Computed values

Sb2Si (No. 55) | r²SCAN+rVV10 | mean Bader charge (Si): 0.06 e | mean Bader charge (Sb): -0.03 e